Simulation summary

[r2SCAN+rVV10] amorphous Al82Sr13Zr5 oxide (remark: a learned potential made the glass): mean Born charge of Al = 2.72 e, mean Born charge of O = -1.90 e, mean Born charge of Sr = 2.48 e, mean Born charge of Zr = 4.35 e
[r2SCAN+rVV10] Zr₀.₉₂La₀.₀₈O₁.₉₆ glass (remark: a learned potential made the glass): mean Born charge of La = 4.36 e, mean Born charge of O = -2.59 e, mean Born charge of Zr = 5.14 e
[r2SCAN+rVV10] amorphous Hf89Al11 oxide (remark: a learned potential made the glass): mean Born charge of Al = 2.98 e, mean Born charge of Hf = 4.95 e, mean Born charge of O = -2.43 e
[r2SCAN+rVV10] amorphous In47Sn31Si22 oxide (remark: a learned potential made the glass): mean Born charge of In = 3.29 e, mean Born charge of O = -1.99 e, mean Born charge of Si = 3.31 e, mean Born charge of Sn = 3.95 e
[r2SCAN+rVV10] Al₀.₄₅La₀.₃₂Hf₀.₂₃O₁.₆₁₅ glass (remark: a learned potential made the glass): mean Born charge of Al = 2.75 e, mean Born charge of Hf = 4.58 e, mean Born charge of La = 4.05 e, mean Born charge of O = -2.22 e
[r2SCAN+rVV10] HfBaSiZrOxNy glass (Hf:Ba:Si:Zr = 50:24:18:8, O:N = 78:22) (remark: a learned potential made the glass): mean Born charge of Ba = 2.83 e, mean Born charge of Hf = 4.49 e, mean Born charge of N = -2.78 e, mean Born charge of O = -2.34 e, mean Born charge of Si = 3.20 e, mean Born charge of Zr = 4.57 e
[r2SCAN+rVV10] B₀.₅₅C₀.₂₈N₀.₁₇ glass (2.530 g/cm3) (remark: a learned potential made the glass): mean Born charge of B = 1.64 e, mean Born charge of C = -1.76 e, mean Born charge of N = -2.38 e
[r2SCAN+rVV10] SiBaAlOxNy glass (Si:Ba:Al = 76:14:10, O:N = 84:16) (remark: a learned potential made the glass): mean Born charge of Al = 2.70 e, mean Born charge of Ba = 2.61 e, mean Born charge of N = -2.04 e, mean Born charge of O = -1.75 e, mean Born charge of Si = 3.12 e